Simulation summary

[r²SCAN+rVV10] cubic CsF(100) on cubic AlP(110): ideal work of separation (W_sep) = 0.49 J/m^2, shortest nearest-neighbour distance across the interface = 1.71 Å, dipole-induced potential shift at the interface = -1.72 eV
[r²SCAN+rVV10] hexagonal CdSe(10-10) on trigonal BaMg2As2(10-11): ideal work of separation (W_sep) = 0.62 J/m^2, shortest nearest-neighbour distance across the interface = 2.64 Å, dipole-induced potential shift at the interface = 1.66 eV
[r²SCAN+rVV10] BiOCl(001) with an Ir(001) overlayer (remark: this method failed a lab check: a work of adhesion's change between two substrates): separation work = 0.65 J/m^2, effective work of adhesion min(W_sep, 2γ_metal) = 0.65 J/m^2, wetting angle θ = 145 degrees
[r²SCAN+rVV10] Pmc21 AlGaN2(010) [wurtzite (10-10)] on P42/mnm ZnF2(110): ideal work of separation (W_sep) = 1.49 J/m^2, shortest nearest-neighbour distance across the interface = 1.89 Å, dipole-induced potential shift at the interface = -1.29 eV